DFT results

formula, space group, case, method, result
Mn₂Fe₂Co(010), #69, thickness t = 7.9 Å, SOGGA, work function Φ 4.9 eV
In₃Ti₂SnO₆, #12, -, DFT (PBEsol), ΔHf -1.4 eV per atom